Simulation summary

At the r2SCAN level, Al3Be4Cu3Ca2 (Cmmm) shows a crystallographic density Dx of 3.66 g/cm^3, a formation energy with respect to competing phases of 111 meV/atom, a cohesive energy per atom of 3.62 eV atom⁻¹ and a D(EF) of 0.27 per eV per atom.

According to r2SCAN, RuSrO3 (Cmcm) has an E_f of -1.95 eV atom⁻¹.

According to r2SCAN+rVV10, KBa5PtBi2 (Immm) (no spin) has an average volume per atom of 40.3 Å³/atom.

According to r2SCAN, a neutral missing nitrogen atom in Al4YN5 (P63mc) has a total magnetic moment change ΔM upon vacancy formation of 1 μB.

At the r2SCAN+rVV10 level, HgBaKS2F (Pmmn) shows a shear elastic modulus of 21 GPa and an E of 55 GPa.

According to r2SCAN+rVV10, BiLi2SbSe4 (R-3m) has a total magnetic moment per atom of 0.00 μ_B/atom.

At the r2SCAN level, InAgRe2Ta2Ti2 (Pmma) shows a crystallographic density Dx of 12.71 g/cm^3, a formation energy with respect to competing phases of 75 meV/atom, a cohesive energy per atom of 5.99 eV atom⁻¹ and a D(EF) of 0.56 per eV per atom.

At the r2SCAN level, SnPO4 (C2) shows an E_f of -2.10 eV atom⁻¹.

According to r2SCAN+rVV10, MgLi2SiTe4 (I-42m) has a shear elastic modulus of 12 GPa and an E of 32 GPa.

According to r2SCAN, Zr6KSe8 (P-3) has an incompressibility of 66 GPa.

According to r2SCAN+U+rVV10, W2La5O12 (C2/m) (remark: the magnetic order is undecided) has a maximum local magnetic moment of 0.18 μB, a volume magnetization μ0M of 0.04 T and a ferromagnetic stabilization energy relative to the lowest competing magnetic order of 0.0 meV per magnetic atom.

According to r2SCAN, the (01-11) surface of Nb6HfLi2O11 (P-3m1) (remark: may be polar) has a surface energy γ of 1.45 J m-2.